DFT results

| Compound | Method | Remark | Segregation energy from its most stable site in bulk Ru (negative if bound) [eV] |
|---|---|---|---|
| C grain-boundary diffusion in the (10-12)[1-210] symmetric tilt GB of HCP Ru | r²SCAN | this method missed its lab check | -0.82 |